{"formula": "CoSi2Y", "sg": "Cmcm", "xc": "r2SCAN with spin–orbit coupling", "remark": "not checked against measurements", "Fermi surface area summed over both spins [Å⁻²]": 23.9, "mean Fermi velocity [×10⁵ m/s]": 5.72, "density of states at the Fermi level [states/(eV atom)]": 0.430}
{"formula": "CaAg2", "sg": "Imma", "xc": "r²SCAN", "remark": "not checked against measurements", "Fermi surface area summed over both spins [Å⁻²]": 20.1, "mean Fermi velocity [×10⁵ m/s]": 8.61, "density of states at the Fermi level [states/(eV atom)]": 0.345}